Calculated properties

molybdenum triboride(11-23) (R-3m) | PBEsol | electron work function 4.8 eV
SrNi2Sb2 (I4/mmm), (116) surface, no spin | r2SCAN+rVV10 | electron work function 3.8 eV
Be2 Ni1 Rh1(210) (Fm-3m), NSP calculation | r²SCAN | electron work function 4.6 eV
Fe1 Ga1(10-11) (P6/mmm) | r²SCAN | electron work function 4.1 eV
Ge3 N1 Y5(10-12) (P63/mcm) | r2SCAN+rVV10 | electron work function 2.9 eV
D022 vanadium trialuminide(111) | r²SCAN | electron work function 4.3 eV
Ir5 Ru2(0001) (R-3m), alternate slab termination | r²SCAN | electron work function 5.6 eV
Cu1 Ga2 Li2(01-15) (R-3m) | r²SCAN | electron work function 2.8 eV
Au1 Ga2 Ti1(101) (P4/mmm) | r²SCAN | electron work function 4.3 eV
LiSr2Ga7 (P-4m2), (111) surface | r²SCAN | electron work function 3.6 eV
Ir7 Rh1(110) (Fm-3m) | r²SCAN | electron work function 5.1 eV
Cr3 Si4(110) (I4/mmm), NSP calculation | r²SCAN | electron work function 4.5 eV
Ru2 W1(112) (I41/amd) | r²SCAN | electron work function 4.4 eV
B4 Pa1(221) (P4/mbm) | r2SCAN+rVV10 | electron work function 3.7 eV
PaC (Fm-3m), (100) surface | r²SCAN | electron work function 2.0 eV
V5GeSi2 (I4/mcm), (213) surface | r²SCAN | electron work function 4.4 eV
Sc2Ni2Si (Immm), (001) surface, no spin | PBEsol | electron work function 2.5 eV
SbTe (P-3m1), (0001) surface | vdW-DF3-opt2 | electron work function 4.8 eV
Ru3 W1(10-13) (P63/mmc) | r²SCAN | electron work function 4.5 eV
Ge10 Sc11(112) (I4/mmm) | r²SCAN | electron work function 3.7 eV
Cu1 Nb4 Si1(221) (P4/mcc) | r²SCAN | electron work function 4.1 eV
ordered Hf0.25Ti0.75(30-31) (P63/mmc) | r2SCAN+rVV10 | electron work function 4.0 eV
Pd5 Se4(10-3) (P21/c) | r2SCAN+rVV10 | electron work function 5.4 eV
C14 MgIr2(10-10) | r²SCAN | electron work function 4.2 eV
S1 Sc6 Se5(131) (C2/m) | r²SCAN | electron work function 2.9 eV
Ni3 Pt1(101) (Pmmm) | r²SCAN | electron work function 5.0 eV
Be1 Mo1(111) (Cmcm) | r²SCAN | electron work function 4.8 eV
Ni3 Zr2(010) (Cmcm), NSP calculation | r²SCAN | electron work function 3.8 eV
MnRh6Zn5 (Cmmm), (131) surface | r²SCAN | electron work function 4.4 eV
Au1 Be2 Ti2(301) (P4/mbm) | PBEsol | electron work function 4.2 eV
dysprosium diselenide(111) (P4/nmm) | r2SCAN+rVV10 | electron work function 4.7 eV
Ni2NbIn (Fm-3m), (331) surface, no spin | r²SCAN | electron work function 4.5 eV